Simulation summary

When La3Ni7Ag2 in R-3m is calculated with DFT (r2SCAN), the imaginary part of the dielectric constant due to interband transitions at 3 eV is 16 and the imaginary part of the dielectric constant due to interband transitions at 5 eV is 5.8.
When W4Fe3 in P6/mmm is calculated with DFT (r2SCAN), the imaginary part of the dielectric constant due to interband transitions at 3 eV is 20 and the imaginary part of the dielectric constant due to interband transitions at 5 eV is 14.
We ran DFT (r2SCAN) on SrMgSn in Pnma and found that its imaginary part of the dielectric constant due to interband transitions at 3 eV is 18 and its imaginary part of the dielectric constant due to interband transitions at 5 eV is 4.5.
When Pd12La4Ge in Im-3m is calculated with DFT (r2SCAN), the imaginary part of the dielectric constant due to interband transitions at 3 eV is 18 and the imaginary part of the dielectric constant due to interband transitions at 5 eV is 9.4.
We ran DFT (r2SCAN) on Ru2YGeSi in I4mm and found that its imaginary part of the dielectric constant due to interband transitions at 0.5 eV is 33, its imaginary part of the dielectric constant due to interband transitions at 0.75 eV is 33, its imaginary part of the dielectric constant due to interband transitions at 1 eV is 18, its imaginary part of the dielectric constant due to interband transitions at 1.25 eV is 14, its imaginary part of the dielectric constant due to interband transitions at 1.5 eV is 9.8 and its imaginary part of the dielectric constant due to interband transitions at 2 eV is 16.
When GaTa3B2 in P6_3/mmc is calculated with DFT (r2SCAN), the imaginary part of the dielectric constant due to interband transitions at 0.5 eV is 41, the imaginary part of the dielectric constant due to interband transitions at 0.75 eV is 39, the imaginary part of the dielectric constant due to interband transitions at 1 eV is 26, the imaginary part of the dielectric constant due to interband transitions at 1.25 eV is 21, the imaginary part of the dielectric constant due to interband transitions at 1.5 eV is 23 and the imaginary part of the dielectric constant due to interband transitions at 2 eV is 23.
When Ni9Fe2Cr in P4/mmm is calculated with DFT (r2SCAN), the imaginary part of the dielectric constant due to interband transitions at 3 eV is 16 and the imaginary part of the dielectric constant due to interband transitions at 5 eV is 5.1.
When ordered AgTe0.5S0.5 in C2 is calculated with DFT (r2SCAN), the imaginary part of the dielectric constant due to interband transitions at 0.5 eV is 51, the imaginary part of the dielectric constant due to interband transitions at 0.75 eV is 16, the imaginary part of the dielectric constant due to interband transitions at 1 eV is 12, the imaginary part of the dielectric constant due to interband transitions at 1.25 eV is 16, the imaginary part of the dielectric constant due to interband transitions at 1.5 eV is 12 and the imaginary part of the dielectric constant due to interband transitions at 2 eV is 11.
When Rh6Zr5Hf in C2/m is calculated with DFT (r2SCAN), the imaginary part of the dielectric constant due to interband transitions at 3 eV is 16 and the imaginary part of the dielectric constant due to interband transitions at 5 eV is 15.
We ran DFT (r2SCAN) on ZnWNbTi in P4mm and found that its imaginary part of the dielectric constant due to interband transitions at 0.5 eV is 58, its imaginary part of the dielectric constant due to interband transitions at 0.75 eV is 45, its imaginary part of the dielectric constant due to interband transitions at 1 eV is 32, its imaginary part of the dielectric constant due to interband transitions at 1.25 eV is 31, its imaginary part of the dielectric constant due to interband transitions at 1.5 eV is 33 and its imaginary part of the dielectric constant due to interband transitions at 2 eV is 25.
We ran DFT (r2SCAN) on InSc2YO in P4/mmm and found that its imaginary part of the dielectric constant due to interband transitions at 3 eV is 10 and its imaginary part of the dielectric constant due to interband transitions at 5 eV is 6.7.
We ran DFT (r2SCAN) on ZrTiZn6 in P-6m2 and found that its imaginary part of the dielectric constant due to interband transitions at 3 eV is 14 and its imaginary part of the dielectric constant due to interband transitions at 5 eV is 16.